SevenNet-l3i5 (machine-learned potential) gives TiNi12Sb3 (P4/mmm, no. 123) a shear modulus (Hill average) of 59.56 GPa, a Young's modulus (Hill average) of 160.6 GPa, an elastic constant C11 of 241.8 GPa, an elastic constant C12 of 138.1 GPa, an elastic constant C13 of 147.2 GPa and an elastic constant C33 of 235.4 GPa. r²SCAN gives Zr2CuP (Amm2, no. 38) a lattice constant a of 3.668 Å, a lattice constant b of 3.725 Å and a lattice constant c of 10.01 Å. HSE predicts that MgPbP2 (I-42d, no. 122) has a formation energy of -0.16 eV per atom. rVV10 gives a nanosheet of In3GaSe3S (Pm, no. 6) (2 layers) (remark: doubtful) an ionization potential of 5.69 eV.